Task: estimate the transition-state theory on rev-vdW-DF2//r2SCAN+rVV10 (no better than guessing on published processes) result for the initial uptake of MoOF4 after the inhibitor bis(dimethylamino)dimethylsilane (100 Pa; a layer with a one-molecule gap in each cell wherever it stays) on bare W(110) versus amorphous Si3N4 with 4.3 NH2 and 4.3 NH per nm² (precursor at 10 Pa) (remark: this method missed its lab check on sticking probabilities; first steps on ideal surfaces, not a film's selectivity; one patch of a glass that a learned potential made; the slab has a lower form; this approach missed its lab check on selectivity; uptake on W(110) may be too high).
Answer: log10 uptake rate on W(110) minus log10 uptake rate on Si3N4 at 250 °C 0.0, log10 uptake rate on W(110) minus log10 uptake rate on Si3N4 at 400 °C 0.1 and log10 uptake rate on W(110) minus log10 uptake rate on Si3N4 at 550 °C 0.2